{"compound": "SrPd5 intermetallic", "space_group": "P6/mmm", "system": "geometry optimized at the r²SCAN level", "method": "HSE06", "ballistic conductance per unit area across the (0001) plane [×10¹⁵ S/m²]": 0.770, "ballistic conductance per unit area across the (10-10) plane [×10¹⁵ S/m²]": 0.525, "ballistic conductance per unit area across the (11-20) plane [×10¹⁵ S/m²]": 0.527, "ballistic conductance per unit area across the (10-11) plane [×10¹⁵ S/m²]": 0.739}
{"compound": "gallium nitride", "system": "complex formed by F at an interstitial site and F at an interstitial site (F_i–F_i), charge -1, spin 1/2, about Cs symmetry, nucleus: N with 4 Ga at 1.92 to 1.97 Å, 2.76 Å from the atom with the most spin", "method": "PBEsol on HSE06 geometries", "¹⁴N isotropic hyperfine coupling constant [MHz]": 1.57, "axial part b of the ¹⁴N hyperfine interaction (A∥ = a_iso + 2b) [MHz]": 1.24, "e²Qq/h (¹⁴N) [MHz]": -0.60, "∫(ρ↑ − ρ↓) dV over the atom's Voronoi cell [electrons]": 0.019}
{"compound": "In(NMe2)3 adsorbed on bare wurtzite ZnO(10-10)", "system": "coverage 0.54 per nm², intact", "method": "ωB97M-V//r2SCAN+rVV10", "remark": "not checked against measurements; counts from the monomer, though the vapour can be largely dimers", "adsorption energy E_ads (negative = exothermic) [eV]": -4.44}
{"compound": "a-InGaZnO4 cooled at a rate of 3 × 10¹² K/s", "system": "O atom (bonded to 1 In and 2 Ga; 3.15 Å from the defect) at an O vacancy holding one H (charge +1; as H on metal; the missing O was bonded to 3 In; nearest metals In at 1.9 Å, In at 2.2 Å, In at 2.3 Å, Ga at 2.9 Å and Ga at 3.5 Å)", "method": "r2SCAN", "remark": "not checked against measurements; a learned potential made the glass; without the cell's charged background, about 0.2 eV higher per unit of positive charge; with the core hole its sign may differ", "initial-state oxygen 1s core-electron binding energy minus its mean value in the film without defects [eV]": -0.28, "O 1s binding energy shift without final-state effects, relative to the same atom in the absence of the defect [eV]": 0.29}
{"compound": "monoclinic hafnium oxide", "system": "complex formed by N at the O position and Al at the Hf position (N_O–Al_Hf), charge -1, spin 1/2, on the O site with 3 Hf at a mean 2.08 Å, about C1 symmetry, nucleus: N with 1 Al at 1.99 Å and 2 Hf at 2.17 to 2.20 Å, part of the defect and with the most spin", "method": "r2SCAN on HSE06 geometries", "remark": "this charge is never the stable one", "e²Qq/h (¹⁴N) [MHz]": 6.09, "∫(ρ↑ − ρ↓) dV over the atom's Voronoi cell [electrons]": 0.865}
{"compound": "O vacancy with added Cl near the amorphous Al2O3/amorphous InGaZnO4 interface", "system": "5.1 Å deep in a-Al2O3, measured from interface 1", "method": "r2SCAN", "remark": "one site in one model; a nearby site is lower; a lower state of another sort isn't counted; a lower structure may be missing; not checked against measurements", "passivation energy with respect to molecular Cl2 for E_F at midgap of amorphous InGaZnO4 (exothermic < 0) [eV]": -0.90, "energy change on passivation from HCl, evolving 1/2 H2, with the Fermi level at midgap of amorphous InGaZnO4 (exothermic < 0) [eV]": 0.07}
{"compound": "amorphous In-Ga oxide (In:Ga = 1:1)", "system": "O atom (bonded to 1 In and 2 Ga at 1.84 to 2.09 Å), defect-free, quenched sample 4", "method": "LAK on r2SCAN geometries", "remark": "such values missed their lab check; a learned potential made the glass", "¹⁷O NMR quadrupolar coupling parameter C_Q [MHz]": 5.34}
{"compound": "wurtzite AlN with Zn on 8.33% of the cation sites and Ti on 8.33% of the cation sites", "system": "(0001) film at +2% biaxial strain, one quasi-random Al40Zn4Ti4N48 cell", "method": "r2SCAN", "remark": "not checked against measurements", "ε_11^S (static, ⊥ c)": 9.20, "static dielectric tensor component ε_33 at fixed strain": 12.34}
{"compound": "Ir(111) surface carrying 15.7 adsorbed fluorine atoms per nm², with no termination before adsorption", "system": "reaction HF(g) → F(surface) + 1/2 H2(g), A = 0.76 nm² per surface cell", "method": "r2SCAN+rVV10", "remark": "this method missed its lab check", "average ΔE of reaction over the coverage range from zero to the present coverage [eV]": 0.19}
{"compound": "heavily aluminum-doped silicon (Fd-3m, 3.12% of sites substituted, 1.5×10²¹ cm⁻³)", "system": "periodically doped with neutral impurities, r2SCAN cell parameters from before doping, excluding SOC", "method": "TASK on r2SCAN geometries", "remark": "not checked against measurements", "E_VBM − E_F [eV]": 0.397, "distance of the Fermi level below the bottom of the conduction band [eV]": 1.316}
{"compound": "GaMe3 adsorbed on amorphous Si3N4 with 4.3 NH2 and 4.3 NH per nm²", "system": "molecular adsorption, coverage 0.86 nm⁻²", "method": "r2SCAN+rVV10", "remark": "one small patch, and a learned potential made the glass; the surface is metastable, as it has a lower form", "total Bader charge summed over the adsorbate atoms, net of nuclear charge [e]": -0.10, "E_vac(after adsorption) − E_vac(before adsorption) [eV]": 0.79}
{"compound": "(101) face of alpha-cristobalite SiO2 carrying 4.9 hydroxyls per square nanometre as single silanols", "system": "surface O atom (bonded to Si, and to O of the adsorbate; 2.3 Å below the adsorbate-free surface's top heavy atom) beside adsorbed atomic O, areal coverage of 0.61 per square nanometer", "method": "HSE06 ΔSCF on r2SCAN+rVV10 geometries", "remark": "its lab check passed, but had no case like this; at best metastable, as a reacted form is lower; a bond of the surface opens; less sure, as electrons probably drifted into a level that the hole pulls down", "O 1s XPS peak position on a binding-energy scale zeroed at the adsorbate-free surface's vacuum level and calibrated with one measured line [eV]": 539.11, "O 1s binding energy shift relative to the substrate peak [eV]": 1.16}